Computed values

Formula & Space group & Theory & Calculated offset of the lowest direct bandgap above the fundamental bandgap with the GLLB-SC functional [eV] \\
\hline
Ba4OI6 & P63mc & GLLB-SC & 0.02 \\
GaSbO$_4$ & I4$_1$md & GLLB-SC & 0.00 \\
Cs3TaS4 & Pnma & GLLB-SC & 0.00 \\
CuLi$_5$As$_2$ & Pmmn & GLLB-SC & 0.95 \\
BaTe2 & I4/mcm & GLLB-SC & 0.75 \\
Pt$_2$CsO$_3$ & P$\bar{3}$m1 & GLLB-SC & 0.13 \\
Ag2SiP2 & I-42d & GLLB-SC & 0.04 \\
matlockite-type BaIF & P4/nmm & GLLB-SC & 0.00 \\